Computed values

Compound & Symmetry & Method & Result \\
\hline
SrNi3(CO3)4 & R32 & r2SCAN+U & E above hull 37 meV atom⁻¹; theoretical density 4.07 g cm⁻³ \\
RbTlO & C2/m, #12 & r2SCAN+rVV10 & E above hull 0.0 meV atom⁻¹; atomisation energy per atom 3.12 eV atom⁻¹; theoretical density 6.82 g cm⁻³; formation energy with SOC -1.089 eV atom⁻¹ \\